{"compound": "diamond cubic silicon", "system": "complex formed by substitutional Au and substitutional Te, spin magnetic moments of 1 and 0 μB in charge states 0 and -1, respectively", "method": "HISS + one-dimensional multiphonon theory with HSE06 coupling", "remark": "such values missed their lab check badly, and real capture can be far faster", "electron trapping cross-section at 300 K, direct multiphonon mechanism, trap charge 0 before capture [cm²]": 1.1e-15}
{"compound": "beta-silicon nitride", "system": "Ta incorporated on the Si sublattice, spin magnetic moments of 0 and 1 μB in charge states -1 and -2, respectively", "method": "r2SCAN + one-dimensional multiphonon theory with HSE06 coupling", "remark": "the spin is unsure; other routes probably dominate; such values missed their lab check badly, and real capture can be far faster", "electron trapping cross-section at 300 K, direct multiphonon mechanism, trap charge -1 before capture [cm²]": 2.2e-20}
{"compound": "monoclinic HfO2", "space_group": "P21/c", "system": "Ba on Hf's site, net spin 1 μB at charge +1 and 0 μB at charge 0", "method": "HSE06 + one-dimensional multiphonon theory", "remark": "the host also self-traps holes; from an extrapolated curve; near or past the s-wave limit, so it only shows fast capture; such values missed their lab check badly, and real capture can be far faster", "hole capture cross-section σp at 300 K via direct multiphonon emission, defect charge q = 0 before capture [cm²]": 2.4e-14, "hole capture cross-section σp at 150 K via direct multiphonon emission, defect charge q = 0 before capture [cm²]": 3e-14, "hole capture cross-section σp at 450 K via direct multiphonon emission, defect charge q = 0 before capture [cm²]": 2.1e-14, "hole trapping coefficient at 300 K via direct multiphonon emission, trap charge state 0 prior to capture [cm³/s]": 1.6e-07, "activation energy of the hole capture cross section near 300 K for charge state 0 [eV]": -0.01}
{"compound": "α-gallium nitride", "system": "F incorporated on the N sublattice, spin magnetic moments of 0 and 1 μB in charge states +2 and +1, respectively", "method": "HSE06 + one-dimensional multiphonon theory", "remark": "one charge is never the lowest (negative U); one vibration describes it poorly; from an extrapolated curve; near or past the s-wave limit, so it only shows fast capture; such values missed their lab check badly, and real capture can be far faster", "electron trapping cross-section at 300 K, direct multiphonon mechanism, trap charge +2 before capture [cm²]": 3.3e-13, "electron trapping cross-section at 150 K, direct multiphonon mechanism, trap charge +2 before capture [cm²]": 1.4e-13, "electron trapping cross-section at 450 K, direct multiphonon mechanism, trap charge +2 before capture [cm²]": 4.6e-13, "direct multiphonon electron capture coefficient at 300 K for the defect in charge state +2 [cm³/s]": 8.7e-06, "Ea of the electron capture cross section around 300 K, defect initially in charge state +2 [eV]": 0.03}
{"compound": "α-quartz SiO2", "space_group": "P3221", "system": "vacancy of O, net spin 0 μB at charge 0 and 1 μB at charge -1", "method": "HISS + one-dimensional multiphonon theory with HSE06 coupling", "remark": "the same atoms are lower as another defect; such values missed their lab check badly, and real capture can be far faster", "electron trapping cross-section at 300 K, direct multiphonon mechanism, trap charge 0 before capture [cm²]": 4.8e-21}
{"compound": "4H-silicon carbide", "space_group": "P63mc, #186", "system": "Cr incorporated on the Si sublattice, quasi-cubic Si site, spin moment 3 μB in charge state -1 and 4 μB in charge state -2", "method": "HSE06 + one-dimensional multiphonon theory", "remark": "such values missed their lab check badly, and real capture can be far faster", "electron trapping cross-section at 300 K, direct multiphonon mechanism, trap charge -1 before capture [cm²]": 8.1e-18, "electron trapping cross-section at 150 K, direct multiphonon mechanism, trap charge -1 before capture [cm²]": 2.4e-18, "electron trapping cross-section at 450 K, direct multiphonon mechanism, trap charge -1 before capture [cm²]": 1.3e-17, "direct multiphonon electron capture coefficient at 300 K for the defect in charge state -1 [cm³/s]": 1.6e-10, "Ea of the electron capture cross section around 300 K, defect initially in charge state -1 [eV]": 0.04}
{"compound": "InGaZnO4 (IGZO)", "space_group": "P2/m, #10", "system": "P incorporated on the O sublattice, cations ordered, O site, first shell of 2 Ga + 2 Zn with mean distance 2.03 Å, m_tot = 0 μB at q = +1 and 1 μB at q = 0, metastable (not lowest-energy) state at q = +1", "method": "HSE06 + one-dimensional multiphonon theory", "remark": "one charge is never the lowest (negative U); one vibration describes it poorly; other routes probably dominate; such values missed their lab check badly, and real capture can be far faster", "electron trapping cross-section at 300 K, direct multiphonon mechanism, trap charge +1 before capture [cm²]": 9.1e-23, "electron trapping cross-section at 450 K, direct multiphonon mechanism, trap charge +1 before capture [cm²]": 1.5e-20, "direct multiphonon electron capture coefficient at 300 K for the defect in charge state +1 [cm³/s]": 2.1e-15, "Ea of the electron capture cross section around 300 K, defect initially in charge state +1 [eV]": 0.39}
{"compound": "alpha-alumina", "space_group": "R-3c, #167", "system": "Os incorporated on the Al sublattice, spin magnetic moments of 2 and 3 μB in charge states +3 and +2, respectively", "method": "DD-r2SCAN + one-dimensional multiphonon theory with HSE06 coupling", "remark": "the repulsion is overstated; such values missed their lab check badly, and real capture can be far faster", "hole capture cross-section σp at 300 K via direct multiphonon emission, defect charge q = +2 before capture [cm²]": 5.7e-21}